Simulation summary

crystal, system, theory, remark, energy to split into adsorbed clusters of 3 and 2 atoms [eV]
Ni_5/θ-TaN(0001) with 1 ML NH occupying the next N sites, "most stable configuration found, no reaction with the surface", PBEsol, "the same calculation in r2SCAN+rVV10 missed its lab check; a lower flat form between the capping groups may have been missed; a much lower form may have been missed; rests on an intact structure that is metastable against reacting with the surface; the program warned about an electronic state; the flat form may be barely stable, or a saddle; an idealized termination", 0.19